First-principles data

| formula | system | method | remark | result |
|---|---|---|---|---|
| AbA Ca-stacked BP on MoSSe, with the MoSSe atomic planes S, Mo, Se from the bottom up | stacking written from the bottom layer up, anion sites capitalized, lattice mismatch fully accommodated by strain | optB86b-vdW | not checked against measurements; sensitive to the choice of valence shells | relative energy with respect to AbA Bc stacking 45.06 meV per unit cell; d_int (distance between the layers' facing atomic planes) 3.649 angstrom |
| bilayer of boron phosphide on WSSe (S-W-Se from the bottom) with its upper layer shifted 1/6 of the cell's long diagonal from AbA Ab stacking | sites lettered from the bottom, anions in capitals, strained to a common lattice, AbA Bc is at 1/3 | r2SCAN+rVV10 | not checked against measurements | relative energy with respect to AbA Bc stacking 29.80 meV per unit cell; d_int (distance between the layers' facing atomic planes) 3.675 angstrom; electrostatic potential jump from the vacuum below to the vacuum above 780.2 mV |